{"compound": "monoclinic barium silver niobium selenide BaAgNbSe4", "space_group": "P21/m", "method": "r2SCAN with spin–orbit coupling", "spin-splitting energy ΔE (VB) [meV]": 0.00, "coefficient α of the SOC-induced valence-band spin splitting [eV Å]": 0.00, "spin-splitting energy ΔE (CB) [meV]": 0.00, "spin-splitting parameter α of the conduction band [eV Å]": 0.00}
{"compound": "tetragonal Cl2 F4 Rb2 Te1", "space_group": "I4/mmm", "method": "r2SCAN with spin–orbit coupling", "spin-splitting energy ΔE (VB) [meV]": 0.00, "coefficient α of the SOC-induced valence-band spin splitting [eV Å]": 0.00, "spin-splitting energy ΔE (CB) [meV]": 0.00, "spin-splitting parameter α of the conduction band [eV Å]": 0.00}
{"compound": "monoclinic SrSnO3 (strontium tin oxide)", "space_group": "C2/m", "method": "r2SCAN with spin–orbit coupling", "spin-splitting energy ΔE (VB) [meV]": 0.00, "coefficient α of the SOC-induced valence-band spin splitting [eV Å]": 0.00, "spin-splitting energy ΔE (CB) [meV]": 0.00, "spin-splitting parameter α of the conduction band [eV Å]": 0.00}
{"compound": "monoclinic C14H12ClNO", "space_group": "Pc", "method": "r2SCAN with spin–orbit coupling", "spin-splitting energy ΔE (VB) [meV]": 0.00, "spin-splitting energy ΔE (CB) [meV]": 0.00}
{"compound": "monoclinic sodium calcium osmium oxide Na2CaOsO6", "space_group": "P21/c", "method": "r2SCAN with spin–orbit coupling", "spin-splitting energy ΔE (VB) [meV]": 0.00, "coefficient α of the SOC-induced valence-band spin splitting [eV Å]": 0.00, "spin-splitting energy ΔE (CB) [meV]": 0.00, "spin-splitting parameter α of the conduction band [eV Å]": 0.00}
{"compound": "Ag3VS4", "space_group": "Pmn21", "method": "r2SCAN with spin–orbit coupling", "spin-splitting energy ΔE (VB) [meV]": 0.00, "coefficient α of the SOC-induced valence-band spin splitting [eV Å]": 0.09, "spin-splitting energy ΔE (CB) [meV]": 7}
{"compound": "weberite-type La3TaO7", "method": "r2SCAN with spin–orbit coupling", "spin-splitting energy ΔE (VB) [meV]": 0.00, "coefficient α of the SOC-induced valence-band spin splitting [eV Å]": 0.00, "spin-splitting energy ΔE (CB) [meV]": 0.00, "spin-splitting parameter α of the conduction band [eV Å]": 0.00}
{"compound": "monoclinic cesium lithium strontium bromide Cs2Li2SrBr6", "space_group": "C2/m", "method": "r2SCAN with spin–orbit coupling", "spin-splitting energy ΔE (VB) [meV]": 0.00, "coefficient α of the SOC-induced valence-band spin splitting [eV Å]": 0.00, "spin-splitting energy ΔE (CB) [meV]": 0.00, "spin-splitting parameter α of the conduction band [eV Å]": 0.00}
{"compound": "tetragonal sodium gallium bromide NaGaBr2", "space_group": "P4/mmm", "method": "r2SCAN with spin–orbit coupling", "spin-splitting energy ΔE (VB) [meV]": 0.00, "coefficient α of the SOC-induced valence-band spin splitting [eV Å]": 0.00, "spin-splitting energy ΔE (CB) [meV]": 0.00, "spin-splitting parameter α of the conduction band [eV Å]": 0.00}
{"compound": "tetragonal actinium protactinium sulfide AcPaS4", "space_group": "P4/mmm", "method": "r2SCAN with spin–orbit coupling", "spin-splitting energy ΔE (VB) [meV]": 0.00, "coefficient α of the SOC-induced valence-band spin splitting [eV Å]": 0.00, "spin-splitting energy ΔE (CB) [meV]": 0.00, "spin-splitting parameter α of the conduction band [eV Å]": 0.00}
{"compound": "monoclinic potassium copper selenide KCu3Se2", "space_group": "C2/m", "method": "r2SCAN with spin–orbit coupling", "spin-splitting energy ΔE (VB) [meV]": 0.00, "coefficient α of the SOC-induced valence-band spin splitting [eV Å]": 0.00, "spin-splitting energy ΔE (CB) [meV]": 0.00, "spin-splitting parameter α of the conduction band [eV Å]": 0.00}
{"compound": "cubic yttrium palladium oxide Y2Pd2O7", "space_group": "Fd-3m", "method": "r2SCAN with spin–orbit coupling", "spin-splitting energy ΔE (VB) [meV]": 0.00, "coefficient α of the SOC-induced valence-band spin splitting [eV Å]": 0.00, "spin-splitting energy ΔE (CB) [meV]": 0.00, "spin-splitting parameter α of the conduction band [eV Å]": 0.00}
{"compound": "Ba2Sr2BiSbO", "space_group": "I4mm", "method": "r2SCAN with spin–orbit coupling", "spin-splitting energy ΔE (VB) [meV]": 0.00, "spin-splitting energy ΔE (CB) [meV]": 0.00}
{"compound": "triclinic Ba3 Nb2 O18 P4", "space_group": "P-1", "method": "r2SCAN with spin–orbit coupling", "spin-splitting energy ΔE (VB) [meV]": 0.00, "coefficient α of the SOC-induced valence-band spin splitting [eV Å]": 0.00, "spin-splitting energy ΔE (CB) [meV]": 0.00, "spin-splitting parameter α of the conduction band [eV Å]": 0.00}
{"compound": "CsRbCu2S2", "space_group": "P21/m", "method": "r2SCAN with spin–orbit coupling", "spin-splitting energy ΔE (VB) [meV]": 0.00, "coefficient α of the SOC-induced valence-band spin splitting [eV Å]": 0.00, "spin-splitting energy ΔE (CB) [meV]": 0.00, "spin-splitting parameter α of the conduction band [eV Å]": 0.00}
{"compound": "monoclinic cadmium gallium bromide CdGa2Br6", "space_group": "C2/c", "method": "r2SCAN with spin–orbit coupling", "spin-splitting energy ΔE (VB) [meV]": 0.00, "coefficient α of the SOC-induced valence-band spin splitting [eV Å]": 0.00, "spin-splitting energy ΔE (CB) [meV]": 0.00, "spin-splitting parameter α of the conduction band [eV Å]": 0.00}